DFT results

DFT (PBEsol) gives BiMgAu (F-43m, No. 216) (P = 3 GPa) a DOS within ~0.2 eV of EF of 0.233 states/eV per atom and an avg. Fermi velocity vF of 8.665 10⁵ m/s. DFT (PBEsol) predicts that Y2InP (R-3m) (remark: doubtful: the average over energy may be far from the value at the Fermi level itself, and can even change the other way) has a DOS within ~0.2 eV of EF of 0.507 states/eV per atom. DFT (r2SCAN) predicts that PbCd2S2Te (I-4m2, No. 119) has a formation enthalpy of -0.57 eV atom⁻¹. DFT (PBEsol) predicts that SnPdPtMg (F-43m, No. 216) has a second-order elastic constant C44 of 70.16 GPa, a Drude plasma energy ħω_p averaged over directions of 7.154 eV, a ρ0λ averaged over transport directions of 9.199 10⁻¹⁶ Ω m² and a polycrystalline Poisson's ratio ν (Hill average) of 0.390.